Simulation summary

* substitutional N on the O site in amorphous In-Zn-O (In:Zn = 2:1), charge 0, with N bonded to Zn at 2.06 Å, Zn at 2.08 Å, In at 2.20 Å, In at 2.37 Å: r2SCAN meta-GGA (remark: a learned potential made the glass) net charge on that N (Bader partitioning) -1.22 e
* tetragonal GeSi₃ (space group P4̄m2), cadmium atom occupying a germanium lattice site (CdGe), ordered alloy: r²SCAN with HSE06 band edges (remark: a charge may not be stable; a further charge may be stable; this method missed its lab check) lowest stable charge state q -2 e
* cubic silicon (space group Fd3̄m), uniaxial deformation normal to the (100) planes, Poisson effect suppressed: r2SCAN meta-GGA true axial stress σ_t under 1.2% tensile strain 2.00 GPa, true axial stress σ_t under 3% tensile strain 4.92 GPa, true axial stress σ_t under 6% tensile strain 9.51 GPa, true axial stress σ_t under 9% tensile strain 13.8 GPa, true axial stress σ_t under 12% tensile strain 17.6 GPa, true axial stress σ_t under 15% tensile strain 21.1 GPa
* Ru(0001), with a quarter layer of O in hcp hollows (2×2), Si atom (bonded to 3 H and Cl) of intact adsorbed SiH3Cl, coverage 0.99 per nm²: r²SCAN on r²SCAN+rVV10 geometries (remark: at best metastable, as a reacted form is lower) net Bader charge of the silicon atom in the ground state 2.64 e, Q_Bader of Si (final state, incl. core-hole charge) 1.57 e, Bader electron gain ΔN of the adsorbate in response to core ionization (overestimates the transferred charge) 0.61
* isolated neutral Cl–Sc atom pair, lowest-energy state found, zero impact parameter, as a function of c.m. collision energy: scalar-relativistic PBE0 (remark: not checked against measurements) r_min at 1000 eV 0.4622 angstrom, r_min at 3000 eV 0.3011 angstrom
* NH₂(ads) on Rh(111), slab area 1.01 × 10⁻¹⁴ cm² per cell: RPBE//rev-vdW-DF2 (remark: the surface itself rearranges; at best metastable in rev-vdW-DF2; a forced packing, past saturation; lies above a mixture of thinner and denser layers in rev-vdW-DF2) adsorbate formation energy averaged over the layer, 13.9 nm⁻², with chemical potentials set by NH₃(g) and H₂(g) 1.12 eV
* low-density amorphous InGaZnO₄ (4.75 g/cm³), O atom (bonded to 2 In and 1 Ga; to 3 In and 1 Ga without the defect; 3.29 Å from the defect) at an O vacancy holding one H (charge +1; as H on metal; the missing O was bonded to 2 In, 1 Ga and 1 Zn; nearest metals Zn at 2.1 Å, Ga at 2.2 Å, In at 2.6 Å, In at 2.7 Å and Ga at 3.3 Å): HSE06 on r²SCAN geometries (remark: such values missed their lab check; a learned potential made the glass) C_Q (e²qQ/h) of ¹⁷O 2.44 MHz
* otherwise H-covered 4H-SiC(0001), reaction H(g) + CH3* → CH4(g) (abstraction by a radical) at a surface Si atom, H on an adjacent Si, 0.98 nm² surface cell: transition-state theory on HSE06-D3(BJ)//r²SCAN+rVV10 (remark: r2SCAN+rVV10 missed its lab check on barriers) log10 of the reaction rate per free site in s⁻¹ from the gas at 1 Torr and 1100 °C 2.2, log10 of the reaction rate per free site in s⁻¹ from the gas at 1 Torr and 1350 °C 2.8, log10 of the reaction rate per free site in s⁻¹ from the gas at 1 Torr and 1600 °C 3.2